Formula	Method	Remark	ΔH_rxn(298 K) [eV]
reaction RuCp2(g) + 20 N2O(g) → Ru(s) + 10 CO2(g) + 5 H2(g) + 20 N2(g)	ωB97M(2) with measured sublimation enthalpies	the same calculation in ωB97M-V missed its lab check	-59.72